1. Cr5Al8 [R3m], Sn substituting for Al (next to 9 Al and 3 Cr), 1 in 16: PBEsol N(E) within ~0.4 eV of E_F 0.779 states/eV per atom, spin polarization near the Fermi level -4.44 %, total spin magnetic moment of the cell 4.163 μB, maximum local spin moment 0.888 μB
2. Au₂Ag₂Mg₆Ba [Amm2, No. 38]: vdW-DF3-opt1 N(E) within ~0.4 eV of E_F 0.511 states/eV per atom
3. AgPt₂Mo(110) slab [P4/mmm, No. 123], 5.9 Å film: WC N(E) within ~0.2 eV of E_F 0.635 states/eV per atom
4. Ta₄CN(010) slab [C2/m, No. 12], 6.2 Å film: HISS calculated band gap E_g 0.00 eV